Simulation summary

r²SCAN+U predicts that MnHf(AsO4)2 [I-4m2, No. 119] (300 K) has a 100 × F_cubic/F_harmonic at classical thermal displacements of 15, a four-phonon percentage of the total scattering rate of heat-carrying phonons of 6 and a wave-like tunneling share of κL in percent of 5.
r²SCAN+rVV10 predicts that CuCd2GaTe4 [I-42m, No. 121] (300 K) has a 100 × F_cubic/F_harmonic at classical thermal displacements of 22, a four-phonon percentage of the total scattering rate of heat-carrying phonons of 19 and a wave-like tunneling share of κL in percent of 2.
r²SCAN+U predicts that Ca6Ni5O15 [P2_1, No. 4] (600 K) has a 100 × F_cubic/F_harmonic at classical thermal displacements of 22, a four-phonon percentage of the total scattering rate of heat-carrying phonons of 11 and a wave-like tunneling share of κL in percent of 44.
r²SCAN+rVV10 predicts that Cd2Ge2As3P [C2] (at 300 K) has a 100 × F_cubic/F_harmonic at classical thermal displacements of 18, a four-phonon percentage of the total scattering rate of heat-carrying phonons of 13 and a wave-like tunneling share of κL in percent of 1.